Relaxed structures from a DFT study of these cases:
- the Si-Si pair (Si on Ru's site) in Ru (P63/mmc); 96-site supercell
- Si on Ru's site in Ru (P63/mmc); 96-site supercell

They can include metastable forms, forms that only their symmetry keeps from distorting, and reference structures, such as a clean host or a free molecule. Many lattices were held, and may come from another functional. Learned potentials proposed many of the starting structures, and made any amorphous part.

A supercell with Si in place of Ru and Si in place of Ru (94 Ru and 2 Si atoms), relaxed in r2SCAN:
96
Lattice="10.8325 0 0 -5.4162 9.3812 0 0 0 12.8055" pbc="T T T"
Ru 2.662 1.569 1.048
Ru -4.09 8.636 1.048
Si -0.063 1.6 1.131
Ru 5.407 1.563 1.065
Ru 8.105 1.577 1.07
Ru -1.375 3.919 1.07
Ru 1.371 3.922 1.07
Ru 4.059 3.908 1.067
Ru 6.773 3.907 1.067
Ru -2.713 6.263 1.065
Ru -0.001 6.254 1.071
Ru 2.704 6.257 1.067
Ru 5.415 6.258 1.067
Ru -1.356 8.6 1.07
Ru 1.353 8.601 1.071
Ru 4.059 8.578 1.07
Ru 1.344 0.788 3.22
Ru 4.055 0.783 3.198
Ru 6.767 0.785 3.204
Ru 9.477 0.782 3.213
Ru -0.001 3.129 3.213
Ru 2.708 3.125 3.19
Ru 5.416 3.127 3.199
Ru 8.119 3.13 3.202
Ru -1.358 5.474 3.204
Ru 1.356 5.47 3.204
Ru 4.06 5.474 3.206
Ru 6.77 5.473 3.199
Ru -2.713 7.823 3.198
Ru -0.004 7.82 3.199
Ru 2.711 7.817 3.204
Ru 5.418 7.818 3.19
Ru 0 1.563 5.323
Ru 2.708 1.571 5.339
Ru 5.416 1.562 5.334
Ru 8.119 1.564 5.34
Ru -1.358 3.913 5.34
Ru 1.358 3.911 5.346
Ru 4.061 3.909 5.331
Ru 6.774 3.907 5.335
Ru -2.707 6.255 5.334
Ru -0.002 6.255 5.336
Ru 2.707 6.255 5.339
Ru 5.416 6.255 5.331
Ru -4.068 8.596 5.339
Ru -1.358 8.602 5.327
Ru 1.352 8.6 5.336
Ru 4.063 8.595 5.346
Ru 1.354 0.782 7.483
Ru 4.068 0.781 7.465
Ru 6.77 0.783 7.471
Ru 9.478 0.774 7.466
Ru 0.006 3.131 7.466
Ru 2.708 3.132 7.46
Ru 5.418 3.126 7.47
Ru 8.129 3.125 7.478
Ru -1.355 5.472 7.471
Ru 1.354 5.471 7.475
Ru 4.063 5.472 7.467
Ru 6.772 5.471 7.47
Ru -2.705 7.814 7.465
Ru -0.003 7.82 7.47
Ru 2.709 7.818 7.475
Ru 5.412 7.816 7.46
Ru 0.01 1.558 9.586
Ru 2.71 1.564 9.593
Ru 5.42 1.561 9.601
Ru 8.131 1.562 9.608
Ru -1.349 3.904 9.608
Ru 1.352 3.908 9.616
Ru 4.06 3.909 9.602
Ru 6.774 3.907 9.606
Ru -2.704 6.252 9.601
Ru 0 6.254 9.606
Ru 2.71 6.253 9.6
Ru 5.415 6.256 9.602
Ru -4.061 8.598 9.593
Ru -1.348 8.596 9.604
Ru 1.354 8.599 9.606
Ru 4.062 8.601 9.616
Si 1.417 0.745 11.674
Ru 4.081 0.769 11.736
Ru 6.78 0.782 11.741
Ru 2.712 3.148 11.735
Ru 5.417 3.126 11.734
Ru 8.126 3.126 11.736
Ru -1.349 5.464 11.741
Ru 1.355 5.469 11.738
Ru 4.067 5.47 11.739
Ru 6.772 5.472 11.734
Ru -2.687 7.808 11.736
Ru -0.003 7.819 11.739
Ru 2.711 7.819 11.738
Ru 5.4 7.804 11.735
Ru 9.524 0.776 11.757
Ru 0.028 3.09 11.757

A supercell with Si in place of Ru and Si in place of Ru (94 Ru and 2 Si atoms), relaxed in r2SCAN:
96
Lattice="10.8325 0 0 -5.4162 9.3812 0 0 0 12.8055" pbc="T T T"
Ru 2.718 1.578 1.067
Ru 5.424 1.557 1.067
Ru 8.128 1.561 1.067
Si 0.038 1.661 1.067
Ru -1.372 3.924 1.067
Ru 1.382 3.928 1.067
Ru 4.059 3.911 1.067
Ru 6.78 3.906 1.067
Ru 2.706 6.22 1.067
Ru 5.409 6.239 1.067
Ru -2.708 6.263 1.067
Ru 0.004 6.252 1.067
Si 3.996 8.518 1.067
Ru -4.051 8.593 1.067
Ru -1.362 8.595 1.067
Ru 1.332 8.607 1.067
Ru 1.341 0.785 3.197
Ru 4.065 0.782 3.204
Ru 6.769 0.784 3.201
Ru 9.495 0.772 3.168
Ru 0.002 3.128 3.206
Ru 2.713 3.13 3.206
Ru 5.417 3.126 3.206
Ru 8.122 3.127 3.201
Ru -1.357 5.472 3.203
Ru 1.359 5.47 3.205
Ru 4.062 5.466 3.206
Ru 6.771 5.47 3.204
Ru -2.709 7.818 3.206
Ru -0.001 7.82 3.203
Ru 2.709 7.815 3.206
Ru 5.407 7.828 3.197
Ru -0.001 1.563 5.319
Ru 2.707 1.562 5.332
Ru 5.419 1.562 5.337
Ru 8.127 1.562 5.33
Ru -1.358 3.911 5.34
Ru 1.355 3.911 5.341
Ru 4.059 3.911 5.335
Ru 6.773 3.907 5.337
Ru -2.709 6.255 5.337
Ru -0.001 6.254 5.334
Ru 2.707 6.252 5.341
Ru 5.417 6.256 5.332
Ru -4.061 8.599 5.332
Ru -1.355 8.6 5.337
Ru 1.35 8.602 5.34
Ru 4.062 8.601 5.319
Ru 1.347 0.779 7.47
Ru 4.061 0.784 7.47
Ru 6.773 0.782 7.47
Ru 9.481 0.78 7.47
Ru 0 3.125 7.47
Ru 2.705 3.124 7.47
Ru 5.416 3.127 7.47
Ru 8.125 3.124 7.47
Ru -1.357 5.475 7.47
Ru 1.355 5.472 7.47
Ru 4.063 5.476 7.47
Ru 6.768 5.472 7.47
Ru -2.708 7.818 7.47
Ru -0.003 7.819 7.47
Ru 2.71 7.818 7.47
Ru 5.415 7.825 7.47
Ru -0.001 1.563 9.621
Ru 2.707 1.562 9.608
Ru 5.419 1.562 9.603
Ru 8.127 1.562 9.61
Ru -1.358 3.911 9.6
Ru 1.355 3.911 9.599
Ru 4.059 3.911 9.605
Ru 6.773 3.907 9.603
Ru -2.709 6.255 9.603
Ru -0.001 6.254 9.606
Ru 2.707 6.252 9.599
Ru 5.417 6.256 9.608
Ru -4.061 8.599 9.608
Ru -1.355 8.6 9.603
Ru 1.35 8.602 9.6
Ru 4.062 8.601 9.621
Ru 1.341 0.785 11.743
Ru 4.065 0.782 11.736
Ru 6.769 0.784 11.739
Ru 0.002 3.128 11.734
Ru 2.713 3.13 11.734
Ru 5.417 3.126 11.733
Ru 8.122 3.127 11.739
Ru -1.357 5.472 11.737
Ru 1.359 5.47 11.734
Ru 4.062 5.466 11.734
Ru 6.771 5.47 11.736
Ru -2.709 7.818 11.734
Ru -0.001 7.82 11.737
Ru 2.709 7.815 11.734
Ru 5.407 7.828 11.743
Ru 9.495 0.772 11.772

A supercell with Si in place of Ru and Si in place of Ru (94 Ru and 2 Si atoms), relaxed in r2SCAN:
96
Lattice="10.8325 0 0 -5.4162 9.3812 0 0 0 12.8055" pbc="T T T"
Si 0.012 1.556 1.057
Ru 2.716 1.577 1.065
Ru 5.417 1.559 1.066
Ru 8.108 1.583 1.067
Ru -1.379 3.913 1.067
Ru 1.368 3.911 1.066
Ru 4.059 3.905 1.068
Ru 6.781 3.903 1.067
Ru -2.704 6.256 1.066
Ru 0 6.253 1.067
Ru 2.708 6.254 1.065
Ru 5.418 6.259 1.068
Ru -4.069 8.586 1.065
Ru -1.356 8.601 1.065
Ru 1.355 8.6 1.067
Ru 4.067 8.586 1.066
Ru 1.344 0.788 3.201
Ru 4.066 0.785 3.2
Ru 6.756 0.779 3.203
Ru 9.504 0.777 3.201
Ru 0.017 3.107 3.201
Ru 2.707 3.131 3.203
Ru 5.408 3.114 3.204
Si 8.112 3.134 3.212
Ru -1.359 5.486 3.203
Ru 1.354 5.472 3.201
Ru 4.065 5.471 3.204
Ru 6.778 5.486 3.204
Ru -2.709 7.813 3.2
Ru 0 7.817 3.203
Ru 2.708 7.818 3.201
Ru 5.412 7.816 3.203
Ru 0.004 1.561 5.327
Ru 2.709 1.564 5.34
Ru 5.412 1.561 5.34
Ru 8.122 1.575 5.329
Ru -1.365 3.905 5.329
Ru 1.354 3.911 5.333
Ru 4.058 3.906 5.334
Ru 6.777 3.905 5.339
Ru -2.708 6.259 5.34
Ru 0 6.255 5.335
Ru 2.707 6.255 5.337
Ru 5.417 6.259 5.334
Ru -4.062 8.598 5.34
Ru -1.356 8.6 5.336
Ru 1.353 8.599 5.335
Ru 4.061 8.599 5.333
Ru 1.349 0.785 7.47
Ru 4.067 0.783 7.47
Ru 6.768 0.781 7.469
Ru 9.481 0.781 7.47
Ru 0.002 3.125 7.47
Ru 2.703 3.126 7.471
Ru 5.413 3.126 7.471
Ru 8.129 3.124 7.454
Ru -1.354 5.475 7.469
Ru 1.355 5.472 7.468
Ru 4.062 5.472 7.467
Ru 6.769 5.476 7.471
Ru -2.707 7.813 7.47
Ru 0 7.818 7.474
Ru 2.709 7.817 7.468
Ru 5.415 7.822 7.471
Ru -0.004 1.566 9.62
Ru 2.712 1.564 9.603
Ru 5.421 1.565 9.603
Ru 8.123 1.565 9.604
Ru -1.356 3.909 9.604
Ru 1.356 3.91 9.605
Ru 4.057 3.907 9.604
Ru 6.775 3.906 9.604
Ru -2.707 6.249 9.603
Ru -0.001 6.255 9.606
Ru 2.708 6.254 9.6
Ru 5.415 6.259 9.604
Ru -4.061 8.596 9.603
Ru -1.354 8.599 9.607
Ru 1.353 8.6 9.606
Ru 4.062 8.597 9.605
Ru 1.347 0.786 11.735
Ru 4.067 0.785 11.74
Ru 6.771 0.78 11.741
Ru 9.49 0.786 11.745
Ru 0.002 3.115 11.745
Ru 2.712 3.13 11.734
Ru 5.415 3.126 11.734
Ru 8.121 3.129 11.747
Ru -1.352 5.473 11.741
Ru 1.355 5.473 11.739
Ru 4.064 5.472 11.738
Ru 6.771 5.474 11.734
Ru -2.709 7.812 11.74
Ru 0.001 7.817 11.737
Ru 2.708 7.817 11.739
Ru 5.416 7.813 11.734

A supercell with Si in place of Ru and Si in place of Ru (94 Ru and 2 Si atoms), relaxed in r2SCAN:
96
Lattice="10.8325 0 0 -5.4162 9.3812 0 0 0 12.8055" pbc="T T T"
Si 0 1.564 1.037
Ru 2.716 1.574 1.069
Ru 5.416 1.561 1.065
Ru 8.116 1.574 1.069
Ru -1.367 3.91 1.069
Ru 1.367 3.91 1.069
Ru 4.056 3.905 1.067
Ru 6.776 3.905 1.067
Ru -2.706 6.255 1.065
Ru 0 6.253 1.07
Ru 2.706 6.255 1.065
Ru 5.416 6.261 1.067
Ru -4.068 8.587 1.069
Ru -1.355 8.6 1.07
Ru 1.355 8.6 1.07
Ru 4.068 8.587 1.069
Ru 1.328 0.797 3.201
Ru 4.063 0.783 3.201
Ru 6.77 0.783 3.201
Ru 9.504 0.797 3.201
Ru 0 3.098 3.201
Ru 2.714 3.131 3.201
Ru 5.416 3.128 3.201
Ru 8.118 3.131 3.201
Ru -1.355 5.472 3.201
Ru 1.355 5.472 3.201
Ru 4.063 5.472 3.201
Ru 6.77 5.472 3.201
Ru -2.709 7.817 3.201
Ru 0 7.818 3.201
Ru 2.709 7.817 3.201
Ru 5.416 7.811 3.201
Ru 2.716 1.574 5.334
Ru 5.416 1.561 5.337
Ru 8.116 1.574 5.334
Ru -1.367 3.91 5.334
Ru 1.367 3.91 5.334
Ru 4.056 3.905 5.336
Ru 6.776 3.905 5.336
Ru -2.706 6.255 5.337
Ru 0 6.253 5.333
Ru 2.706 6.255 5.337
Ru 5.416 6.261 5.336
Ru -4.068 8.587 5.334
Ru -1.355 8.6 5.333
Ru 1.355 8.6 5.333
Ru 4.068 8.587 5.334
Si 0 1.564 5.366
Ru 1.35 0.784 7.479
Ru 4.063 0.783 7.47
Ru 6.77 0.783 7.47
Ru 9.483 0.784 7.479
Ru 0 3.122 7.479
Ru 2.708 3.127 7.472
Ru 5.416 3.126 7.471
Ru 8.124 3.127 7.472
Ru -1.355 5.472 7.47
Ru 1.355 5.472 7.47
Ru 4.061 5.473 7.471
Ru 6.771 5.473 7.471
Ru -2.709 7.817 7.47
Ru 0 7.818 7.471
Ru 2.709 7.817 7.47
Ru 5.416 7.818 7.472
Ru 0 1.564 9.604
Ru 2.714 1.566 9.604
Ru 5.416 1.562 9.604
Ru 8.118 1.566 9.604
Ru -1.36 3.913 9.604
Ru 1.36 3.913 9.604
Ru 4.057 3.906 9.604
Ru 6.775 3.906 9.604
Ru -2.707 6.255 9.604
Ru 0 6.255 9.604
Ru 2.707 6.255 9.604
Ru 5.416 6.26 9.604
Ru -4.061 8.593 9.604
Ru -1.354 8.599 9.604
Ru 1.354 8.599 9.604
Ru 4.061 8.593 9.604
Ru 1.35 0.784 11.729
Ru 4.063 0.783 11.739
Ru 6.77 0.783 11.739
Ru 9.483 0.784 11.729
Ru 0 3.122 11.729
Ru 2.708 3.127 11.736
Ru 5.416 3.126 11.737
Ru 8.124 3.127 11.736
Ru -1.355 5.472 11.739
Ru 1.355 5.472 11.739
Ru 4.061 5.473 11.737
Ru 6.771 5.473 11.737
Ru -2.709 7.817 11.739
Ru 0 7.818 11.738
Ru 2.709 7.817 11.739
Ru 5.416 7.818 11.736

A supercell with Si in place of Ru and Si in place of Ru (94 Ru and 2 Si atoms), relaxed in r2SCAN:
96
Lattice="10.8325 0 0 -5.4162 9.3812 0 0 0 12.8055" pbc="T T T"
Si -0.014 1.561 1.081
Ru 2.716 1.574 1.063
Ru 5.418 1.559 1.067
Ru 8.115 1.576 1.067
Ru -1.368 3.91 1.071
Ru 1.369 3.911 1.065
Ru 4.059 3.909 1.068
Ru 6.776 3.906 1.064
Ru 2.703 6.25 1.067
Ru -2.71 6.256 1.07
Ru -0.002 6.252 1.069
Ru 5.414 6.255 1.066
Ru -4.073 8.588 1.071
Ru -1.355 8.599 1.063
Ru 1.351 8.6 1.065
Ru 4.07 8.584 1.075
Ru 1.345 0.79 3.197
Ru 4.06 0.783 3.198
Ru 6.767 0.785 3.2
Ru 9.481 0.78 3.201
Ru 0.003 3.121 3.21
Ru 2.711 3.13 3.201
Ru 5.417 3.127 3.201
Ru 8.12 3.128 3.203
Ru -1.356 5.474 3.201
Ru 1.355 5.472 3.201
Ru 4.061 5.469 3.202
Ru 6.768 5.473 3.205
Ru -2.712 7.82 3.201
Ru -0.002 7.819 3.201
Ru 2.715 7.818 3.193
Ru 5.404 7.821 3.206
Ru 0.017 1.565 5.327
Ru 2.706 1.565 5.336
Ru 5.421 1.56 5.339
Ru 8.108 1.565 5.336
Ru -1.356 3.911 5.338
Ru 1.356 3.915 5.336
Ru 4.061 3.912 5.335
Ru 6.775 3.909 5.336
Ru 2.713 6.24 5.338
Ru 5.411 6.242 5.34
Ru -2.709 6.255 5.339
Ru 0.001 6.256 5.334
Ru -4.057 8.614 5.331
Ru -1.357 8.6 5.333
Ru 1.346 8.611 5.332
Si 4.058 8.613 5.322
Ru 1.357 0.782 7.473
Ru 4.064 0.783 7.472
Ru 6.769 0.784 7.471
Ru 9.483 0.771 7.471
Ru 0.004 3.128 7.471
Ru 2.705 3.127 7.471
Ru 5.418 3.127 7.472
Ru 8.128 3.125 7.469
Ru -1.354 5.474 7.47
Ru 1.356 5.473 7.471
Ru 4.062 5.468 7.473
Ru 6.771 5.473 7.471
Ru -2.708 7.819 7.468
Ru 0.001 7.819 7.47
Ru 2.719 7.821 7.469
Ru 5.41 7.83 7.48
Ru 0.002 1.563 9.62
Ru 2.709 1.564 9.601
Ru 5.421 1.56 9.601
Ru 8.121 1.565 9.604
Ru -1.355 3.909 9.602
Ru 1.356 3.911 9.607
Ru 4.06 3.91 9.604
Ru 6.776 3.907 9.607
Ru -2.707 6.254 9.601
Ru 0 6.254 9.604
Ru 2.707 6.251 9.601
Ru 5.416 6.253 9.607
Ru -4.058 8.597 9.604
Ru -1.353 8.599 9.608
Ru 1.353 8.6 9.606
Ru 4.063 8.598 9.589
Ru 1.34 0.781 11.728
Ru 4.062 0.781 11.737
Ru 6.774 0.78 11.739
Ru 9.49 0.783 11.737
Ru 0.002 3.116 11.74
Ru 2.712 3.129 11.736
Ru 5.417 3.126 11.736
Ru 8.121 3.127 11.737
Ru -1.355 5.47 11.738
Ru 1.354 5.47 11.738
Ru 4.06 5.475 11.737
Ru 6.77 5.47 11.736
Ru -2.71 7.817 11.74
Ru -0.001 7.817 11.739
Ru 2.709 7.814 11.737
Ru 5.417 7.815 11.735

A supercell with Si in place of Ru and Si in place of Ru (94 Ru and 2 Si atoms), relaxed in r2SCAN:
96
Lattice="10.8325 0 0 -5.4162 9.3812 0 0 0 12.8055" pbc="T T T"
Ru 5.42 1.548 1.067
Si 0.005 1.561 1.067
Ru 2.721 1.575 1.067
Ru 8.108 1.565 1.067
Ru -1.364 3.922 1.067
Ru 1.37 3.908 1.067
Ru 4.053 3.919 1.067
Si 6.776 3.905 1.067
Ru -2.692 6.259 1.067
Ru -0.003 6.251 1.067
Ru 2.712 6.252 1.067
Ru 5.402 6.257 1.067
Ru -4.066 8.583 1.067
Ru -1.357 8.601 1.067
Ru 1.356 8.604 1.067
Ru 4.071 8.586 1.067
Ru 1.347 0.786 3.205
Ru 4.063 0.782 3.202
Ru 6.772 0.78 3.202
Ru 9.486 0.789 3.2
Ru -0.002 3.117 3.2
Ru 2.713 3.13 3.204
Ru 5.424 3.132 3.207
Ru 8.115 3.132 3.206
Ru -1.352 5.472 3.202
Ru 1.356 5.471 3.205
Ru 4.06 5.474 3.207
Ru 6.769 5.463 3.207
Ru -2.708 7.817 3.202
Ru -0.002 7.819 3.204
Ru 2.71 7.817 3.205
Ru 5.416 7.812 3.204
Ru 0 1.564 5.321
Ru 2.71 1.565 5.334
Ru 5.416 1.56 5.339
Ru 8.123 1.561 5.338
Ru -1.353 3.911 5.338
Ru 1.355 3.91 5.339
Ru 4.057 3.908 5.336
Ru 6.774 3.907 5.322
Ru -2.705 6.256 5.339
Ru -0.003 6.252 5.334
Ru 2.711 6.252 5.339
Ru 5.415 6.259 5.336
Ru -4.062 8.597 5.334
Ru -1.355 8.6 5.337
Ru 1.354 8.603 5.334
Ru 4.061 8.598 5.339
Ru 1.353 0.782 7.47
Ru 4.063 0.782 7.47
Ru 6.768 0.787 7.47
Ru 9.479 0.781 7.47
Ru 0.001 3.127 7.47
Ru 2.703 3.127 7.47
Ru 5.416 3.128 7.47
Ru 8.126 3.126 7.47
Ru -1.359 5.472 7.47
Ru 1.355 5.473 7.47
Ru 4.065 5.471 7.47
Ru 6.77 5.472 7.47
Ru -2.708 7.817 7.47
Ru -0.001 7.818 7.47
Ru 2.708 7.817 7.47
Ru 5.414 7.823 7.47
Ru 0 1.564 9.619
Ru 2.71 1.565 9.606
Ru 5.416 1.56 9.601
Ru 8.123 1.561 9.602
Ru -1.353 3.911 9.602
Ru 1.355 3.91 9.601
Ru 4.057 3.908 9.604
Ru 6.774 3.907 9.617
Ru -2.705 6.256 9.601
Ru -0.003 6.252 9.606
Ru 2.711 6.252 9.601
Ru 5.415 6.259 9.604
Ru -4.062 8.597 9.606
Ru -1.355 8.6 9.603
Ru 1.354 8.603 9.606
Ru 4.061 8.598 9.601
Ru 1.347 0.786 11.735
Ru 4.063 0.782 11.737
Ru 6.772 0.78 11.738
Ru 9.486 0.789 11.74
Ru -0.002 3.117 11.74
Ru 2.713 3.13 11.736
Ru 5.424 3.132 11.733
Ru 8.115 3.132 11.734
Ru -1.352 5.472 11.738
Ru 1.356 5.471 11.735
Ru 4.06 5.474 11.733
Ru 6.769 5.463 11.733
Ru -2.708 7.817 11.737
Ru -0.002 7.819 11.736
Ru 2.71 7.817 11.735
Ru 5.416 7.812 11.736
